crystal & space group & system & functional & remark & result & measured \\
\hline
Eu2Zn7Al & No. 115 & uniaxial strain ∥ [110]: -1% & HSE06 & doubtful & DOS within ~0.2 eV of E_F 0.477 states/eV per atom; spin polarization around the Fermi energy -1.55 % & - \\
HfCuGa2 & No. 63 & at 8 GPa & r2SCAN+D3(BJ) & - & DOS within ~0.2 eV of E_F 0.406 states/eV per atom & - \\
CuTi4Al5 & No. 123 & sheared by +0.75% between the [001] and [110] axes & LDA & - & DOS within ~0.2 eV of E_F 0.729 states/eV per atom; elastic strain energy 0.319 meV/atom; stress in shear 0.926 GPa & - \\
In3NiAl3Ge2 & P-62m & - & HSE06 & - & DOS within ~0.2 eV of E_F 0.282 states/eV per atom; G_VRH 31.35 GPa; modulus of elasticity (Hill average) 82.53 GPa; C11 111.2 GPa; C12 65.84 GPa; C13 47.58 GPa & - \\
InGa2 & I4/mmm & +1% uniaxial strain along [100] & MS-B86bl & doubtful: the k-mesh, or the interpolation on it, may be too coarse & DOS within ~0.2 eV of E_F 0.367 states/eV per atom; average band velocity magnitude at E_F 12.15 10⁵ m/s & - \\
MnTiVO4 & No. 8 & - & r2SCAN & - & DOS within ~0.2 eV of E_F 0.172 states/eV per atom; spin polarization around the Fermi energy 4.92 %; largest single-site spin moment (m_max) 4.383 μ_B & - \\
Y6Al2CN & No. 123 & - & LAK & - & DOS within ~0.2 eV of E_F 0.286 states/eV per atom & - \\
L12 FePd3 & - & at 2.5 GPa & HSE06 & - & DOS within ~0.2 eV of E_F 0.323 states/eV per atom; spin polarization around the Fermi energy -51.76 %; largest single-site spin moment (m_max) 3.840 μ_B & FePd3 (Cu3Au type, Pm-3m) at ambient pressure: ordered moment = 3.1 μB (for Fe, atomically ordered, neutron diffraction) \\